DFT results

| Formula | Space group | Case | Method | Result |
|---|---|---|---|---|
| orthorhombic Al₃As₂Sb | #44 | +2% biaxial strain in the (001) plane | PBEsol | strain energy 5.651 meV/atom; direction-averaged in-plane stress σip (positive for tension) 1.802 GPa |
| trigonal AgNiCo₂ | #156 | +0.5% uniaxial strain along [0001] | EAM (force field) | strain energy 0.187 meV/atom; uniaxial stress (tension positive) 0.926 GPa |
| orthorhombic Ta₂O₅ | #65 | +1.5% uniaxial strain along [001] | PET-OMat-S+D3(BJ) (machine-learned potential) | strain energy 6.596 meV/atom; uniaxial stress (tension positive) 9.897 GPa |
| cubic BaTiO3 | Pm-3m | -3.6% uniaxial strain along [110] | PBEsol | strain energy 15.89 meV/atom; uniaxial stress (tension positive) -11.52 GPa |
| Nb2W3 | Fmmm | +1.5% biaxial strain in the (001) plane | PET-MAD-S 1.6 (machine-learned potential) | strain energy 7.133 meV/atom; direction-averaged in-plane stress σip (positive for tension) 4.429 GPa |
| rhombohedral Zn₂SSe | #160 | -1.2% uniaxial strain along [0001] | PBE | strain energy 1.059 meV/atom; uniaxial stress (tension positive) -1.083 GPa |
| AlB5N6 | P3m1 | +2% uniaxial strain along [1-100] | PBE | strain energy 5.320 meV/atom; uniaxial stress (tension positive) 12.83 GPa |
| Bi₂AsSb₃Se₄Te₅ | - | atomically thin sheet, +1.2% uniaxial strain along a shortest lattice vector | LDA | strain energy 0.873 meV/atom; uniaxial membrane stress (negative in compression) 0.797 N/m |
| tetragonal Zr₂GeSiO₈ | #82 | -1.6% uniaxial strain along [100] | PET-OMat-S (machine-learned potential) | strain energy 2.330 meV/atom; uniaxial stress (tension positive) -4.415 GPa |
| monoclinic Sn₂GeSi | #12 | +4.5% biaxial strain in the (100) plane | PET-MAD-S 1.6 (machine-learned potential) | strain energy 39.24 meV/atom; direction-averaged in-plane stress σip (positive for tension) 4.664 GPa |
| tetragonal Ti₈N₅ | #115 | -1.5% biaxial strain in the (100) plane | PET-MAD-S 1.6 (machine-learned potential) | strain energy 7.403 meV/atom; direction-averaged in-plane stress σip (positive for tension) -6.981 GPa |
| Li2HfWO6 | R3 | +3% shear strain between [0001] and [1-100] | PBE | strain energy 2.628 meV/atom; shear stress τ 2.546 GPa |